Calculated properties

DFT (r2SCAN) predicts that WFeNi$_2$ (space group I$\bar{4}$m2, No. 119) has a formation energy per atom of 0.10 eV atom⁻¹.
DFT (r2SCAN) predicts that BaCaPd8B2 (space group P6/mmm) has a barium electric field gradient (V$_{zz}$) of 8.41 ×10²¹ V/m², an EFG asymmetry parameter η at the Ba site of 0.00, a magnitude of the Ba quadrupole coupling constant of 48.0 MHz, a highest-frequency Ba NQR line of 24.0 MHz, a calcium electric field gradient (V$_{zz}$) of 3.17 ×10²¹ V/m² and an EFG asymmetry parameter η at the Ca site of 0.00.
DFT (r2SCAN) gives Sr$_2$IrAl$_2$ (space group R$\bar{3}$m, No. 166) an interband contribution to ε$_2$ at 0.5 eV of 21, an interband contribution to ε$_2$ at 0.75 eV of 25, an interband contribution to ε$_2$ at 1 eV of 17, an interband contribution to ε$_2$ at 1.25 eV of 17, an interband contribution to ε$_2$ at 1.5 eV of 11 and an interband contribution to ε$_2$ at 2 eV of 7.8.
DFT (r2SCAN) gives Sc$_{12}$ZnIn$_3$ (space group P4/mmm, No. 123) a slope of ln(magnetic moment) vs. ln(volume) of 0.32 and a bulk modulus B of 64.0 GPa.
DFT (r2SCAN) predicts that ScHfPt$_4$Ga$_2$ (space group P$\bar{6}$m2, No. 187) (remark: metallic, and in good metals electrons carry most of the heat) has a B/G ratio of 2.95, a longitudinal speed of sound of 4.34 km s⁻¹, a transverse acoustic velocity of 2.09 km s⁻¹, a Debye velocity of 2.35 km s⁻¹, a characteristic Debye temperature Θ of 272 K and a theoretical minimum κ$_L$ of 0.72 W/m-K.
DFT (r2SCAN) gives Sr$_3$OsN$_3$ (space group P6$_3$/m, No. 176) a m$_e$* of 2.80 m0.
r²SCAN shifted to the HSE06 gap gives Ag2CdSiS4 (space group Pmn21) a refractive index at 589 nm for light polarized along a of 2.45, a refractive index n along [010] at λ = 589 nm of 2.49 and a refractive index n$_c$ at 589 nm of 2.52.
r²SCAN shifted to the HSE06 gap gives BaGa$_2$B$_2$O$_7$ (space group Cmcm, No. 63) a refractive index at 589 nm for light polarized along a of 1.74, a refractive index n along [010] at λ = 589 nm of 1.75 and a refractive index n$_c$ at 589 nm of 1.68.
DFT (r2SCAN) predicts that Sc$_2$PdSi$_2$ (space group C2/m, No. 12) has a saturation magnetisation μ_0M_s of 0.072 T and a spin polarization at the Fermi level of 24 %.
r²SCAN shifted to the HSE06 gap gives KTm2Cu3Se5 (space group Cmcm) a refractive index at 589 nm for light polarized along a of 2.96, a refractive index n along [010] at λ = 589 nm of 2.95 and a refractive index n$_c$ at 589 nm of 3.16.
DFT (r2SCAN) gives NaNpO4 (space group Cmmm) a splitting of the top two valence bands of 0.34 eV.
DFT (r2SCAN) gives Fe$_6$SiB$_2$ (space group Immm, No. 71) a saturation magnetisation μ_0M_s of 1.76 T and a spin polarization at the Fermi level of -39 %.